antipolar o-ZrO₂ (001) film (Pbca, freestanding, 5 cation layers thick), indices defined for lattice constants 10.1, 5.3, 5.1 Å, nothing adsorbed; LDA on r2SCAN+rVV10 geometries (remark: not checked against measurements); surface energy per unit area (mean of both faces): 1.9 J/m^2; E − E(bulk monoclinic P21/c): 666.0 meV per cation; bulk energy of the parent phase with respect to monoclinic P21/c bulk: 26.4 meV per cation; magnitude of the vacuum-level offset between the two faces: 0.00 eV
M-phase (P21/c) Hf₀.₅Zr₀.₅O₂ (011) film with 8 layers of metal ions and vacuum on both sides, alternating Hf/Zr layers, NH substituted for O at 3 site(s) per 38 Å² cell on each side; HSE06 on r2SCAN+rVV10 geometries (remark: not checked against measurements); surface energy per unit area (mean of both faces, relative to the crystal and free NH3 and H2O at 0 K): 2.7 J/m^2; relative energy (references: monoclinic P21/c bulk, free NH₃ and free H₂O, 0 K): 792.6 meV per cation; total-energy change per substitution of NH for O on the bare film, with uptake of NH₃ and release of H₂O (negative when energetically favoured): 0.906 eV
slab model of the orthorhombic Pca21 HfO₂ (111) surface (free-standing, 4 cation layers), polarization along c, per 45 Å² cell: 4 H₂O on each side, 1 H⁺ removed from the positive side and added to the negative side; PBEsol on r2SCAN+rVV10 geometries (remark: not checked against measurements); surface energy per unit area (mean of both faces, relative to the crystal and free H2O at 0 K): -0.4 J/m^2; energy with respect to the bulk monoclinic (P21/c) phase and isolated H₂O at 0 K: -84.3 meV per cation; bulk energy of the parent phase with respect to monoclinic P21/c bulk: 60.0 meV per cation; reaction energy per cell of the bare film taking up H₂O (negative when exothermic): -10.079 eV
freestanding (001)-oriented rutile TiO₂ (P42/mnm) film 10 cation layers thick, pristine surface; r2SCAN on r2SCAN+rVV10 geometries (remark: not checked against measurements); surface energy per unit area (mean of both faces): 1.4 J/m^2; magnitude of the vacuum-level offset between the two faces: 0.01 eV